BaCoNiAs2 in I-4m2 by LAK => computed bandgap 0.0 eV